## nickel zinc oxide Ni4ZnO5 (No. 71), (001) surface plane, 7.3 Å slab
PET-OMat-S (machine-learned potential) results
remark: not the ground state
surface energy: 1.98 J/m²

## Ca-Pb compound Ca5Pb3 (No. 193), (10-11) surface plane, 10.4 Å slab
r2SCAN results
surface energy: 0.61 J/m²

## (11-20) Sc2NS surface (No. 194), 8.3 Å slab
PET-MAD-S 1.6 (machine-learned potential) results
surface energy: 1.76 J/m²

## W-Ag compound W5Ag2 (No. 12), (110) surface plane, 8.7 Å slab
r²SCAN+SOC results
remark: doubtful: it includes the strain energy of another functional's geometry
surface energy: 2.82 J/m²

## rubidium zinc phosphide RbZnP (No. 187), (11-20) surface plane, 12.2 Å slab
PBEsol results
surface energy: 0.48 J/m²

## (110) chalcopyrite InGaSb2 surface, 13.4 Å slab
MS-PBEl results
remark: doubtful: it includes the strain energy of another functional's geometry
surface energy: 0.43 J/m²

## iron antimonide FeSb2 (No. 58), (010) surface plane, 6.4 Å slab
PBEsol results
surface energy: 1.20 J/m²

## Mg-Y-Au compound MgY2Au (No. 123), (110) surface plane, 12.9 Å slab
r²SCAN+D3(BJ)-ATM results
surface energy: 1.21 J/m²

## Lu-Ni-Al compound LuNiAl2 (No. 63), (001) surface plane, 6.8 Å slab
HSE06 results
remark: doubtful: it includes the strain energy of another functional's geometry
surface energy: 1.94 J/m²

## (110) Cu2HfSe2Te surface (No. 12), 7.7 Å slab
optB88-vdW results
remark: doubtful: it includes the strain energy of another functional's geometry
surface energy: 0.62 J/m²

## cesium rubidium gold phosphide CsRbAuP (No. 40), (010) surface plane, 15.2 Å slab
LDA results
remark: doubtful: it includes the strain energy of another functional's geometry
surface energy: 0.62 J/m²

## iron aluminum silicide Fe8Al2Si (No. 12), (100) surface plane, 15.0 Å slab
PET-OMat-S (machine-learned potential) results
surface energy: 2.34 J/m²

## (11-20) CaLaPTe surface (No. 160), 10.8 Å slab
PBEsol results
surface energy: 0.96 J/m²

## titanium nitride Ti4N3 (No. 139), (100) surface plane, 6.3 Å slab
HSE06 results
remark: doubtful: it includes the strain energy of another functional's geometry
surface energy: 1.60 J/m²

## W-Pt compound WPt5 (No. 155), (10-10) surface plane, 8.3 Å slab
EAM (force field) results
surface energy: 2.38 J/m²

## Ta2VO6 (P-31m), (11-20) surface, 10.3 Å film
LDA+U results
remark: doubtful: it includes the strain energy of another functional's geometry
surface energy: 1.74 J/m²